Simulation summary

We ran r2SCAN with spin–orbit coupling on Ni3Rh4Ir (C2/m) and found that its orbital moment μL of Ir for spins parallel to [−0.84 0 1] is -0.005 μB and its Ir orbital magnetic moment (spin quantization axis along b) is -0.020 μB. When C6H20CuMnO16 (P-1) is calculated with r2SCAN with spin–orbit coupling, the orbital moment μL of Cu for spins parallel to [1 −0.54 0.07] is 0.027 μB and the orbital moment μL of Cu for spins parallel to [0.85 1 0.94] is 0.026 μB. We ran r2SCAN with spin–orbit coupling on VMo2CoP4 (P-3m1) and found that its orbital moment μL of V for spins parallel to [0.50 1 0.49] is 0.001 μB, its orbital moment μL of Co for spins parallel to [0.50 1 0.49] is 0.005 μB and its orbital moment μL of Co for spins parallel to the a axis is 0.009 μB. When Cs3MnF7 (P4/mbm) is calculated with r2SCAN with spin–orbit coupling, the orbital moment μL of Mn for spins parallel to the a axis is -0.016 μB.